Within r2SCAN+rVV10, a surface O atom (bonded to H and Hf, and to In of the adsorbate; 0.1 Å above the adsorbate-free surface's top heavy atom) beside the adsorbed product of the step O-H* + InMe3 → O-InMe2* + CH4 on hydroxylated monoclinic HfO2(-111), with 2.3 terminal OH and 2.3 bridging OH per nm² (coverage 0.76 per nm²) (remark: the product may have lower forms) is found to have an O–H bond length of 0.97 Å, an O–Hf bond length of 2.12 Å and an O(surface)-In(adsorbate) bond distance of 2.20 Å.